1. 2H-stacked MoS2 (P63/mmc) in which vanadium substitutes for 2% of the molybdenum atoms (impurity density 3.7×10²⁰ cm⁻³), bulk layered host at its undoped r2SCAN+rVV10 lattice constants, regularly spaced neutral dopants, without spin-orbit effects: LAK on r2SCAN+rVV10 geometries (remark: not checked against measurements) energy of the conduction valley at K relative to the band edge (undoped host) 0.038 eV, change on doping in the energy of the conduction valley at K relative to the band edge -0.011 eV